Ta2NiIrPt2Zn2 [C222] / HSEsol / density of states within about 0.4 eV of the Fermi energy 0.382 states/eV per atom / mixing enthalpy with respect to I-4m2 TaIrPtZn and I-4m2 TaNiPtZn 12.56 meV atom⁻¹
Ta3NbSe8 [R-3m] / r2SCAN+D3(BJ) / density of states within about 0.4 eV of the Fermi energy 0.487 states/eV per atom / highest Γ-point phonon frequency of the simulation cell 285.9 cm-1 / mixing enthalpy with respect to R-3m TaSe2 and R-3m NbSe2 -2.037 meV atom⁻¹
Sc4Ga3Si5 [Cm] / HSE / density of states within about 0.4 eV of the Fermi energy 0.367 states/eV per atom
La6Te4SO [C2/m] / BEEF-vdW / density of states within about 0.4 eV of the Fermi energy 0.731 states/eV per atom / mixing enthalpy with respect to P-3m1 La3Te2S and P-3m1 La3Te2O 10.59 meV atom⁻¹
TiRe3S5Te3 [P3m1] / HSEsol+SOC / density of states within about 0.4 eV of the Fermi energy 0.507 states/eV per atom
ZrTiPd [Cmcm] / HSE / density of states within about 0.4 eV of the Fermi energy 0.536 states/eV per atom / Voigt–Reuss–Hill shear modulus 50.21 GPa / E_Hill 134.3 GPa / highest Γ-point phonon frequency of the simulation cell 275.5 cm-1 / mixing enthalpy with respect to I4/mmm Zr2Pd and I4/mmm Ti2Pd 41.78 meV atom⁻¹ / VRH Poisson's ratio 0.338
Pd4Ag4AlGa [Cmmm] / vdW-DF-cx / density of states within about 0.4 eV of the Fermi energy 0.272 states/eV per atom
BaSr2InO [P4/mmm] / LDA / density of states within about 0.4 eV of the Fermi energy 0.643 states/eV per atom
Ge2S3Te [Pmn21], with the lattice vectors of Sn2S3Te / rev-vdW-DF2 / density of states within about 0.4 eV of the Fermi energy 0.521 states/eV per atom
CuAl2-type Ta2Ni [I4/mcm] / HSE / density of states within about 0.4 eV of the Fermi energy 0.672 states/eV per atom
CaLa2InN [P4/mmm] / HSE / density of states within about 0.4 eV of the Fermi energy 0.295 states/eV per atom / highest Γ-point phonon frequency of the simulation cell 374.7 cm-1
GaB3AsBi3 [Cm] / GGA-PBEsol / density of states within about 0.4 eV of the Fermi energy 0.056 states/eV per atom / Voigt–Reuss–Hill shear modulus 54.16 GPa / E_Hill 131.6 GPa / highest Γ-point phonon frequency of the simulation cell 582.6 cm-1 / mixing enthalpy with respect to I-42m Ga4AsBi3 and I-42m B4AsBi3 83.03 meV atom⁻¹ / VRH Poisson's ratio 0.215